Computed values

A neutral Ga-on-Al antisite (site 2 of 3) in Al4Ga3BN8 [#8] (32 atoms per supercell, pure elements as reference) was studied in DFT (PBEsol), where its defect formation energy equals 1.85 eV.